indium phosphide, point defect Ni_i, +1 charge state with 1 unpaired e⁻ by r²SCAN → smallest eigenvalue of the on-site force-constant matrix of Ni 2.2 eV/Å², Ni self-force constant in the principal direction of intermediate stiffness 3.9 eV/Å², on-site IFC of Ni (stiffest axis) 6.2 eV/Å²
monoclinic ZrO2 [P21/c], interstitial Ni, charge +2 by r²SCAN → smallest eigenvalue of the on-site force-constant matrix of Ni 10.0 eV/Å², Ni self-force constant in the principal direction of intermediate stiffness 32.4 eV/Å², on-site IFC of Ni (stiffest axis) 35.6 eV/Å²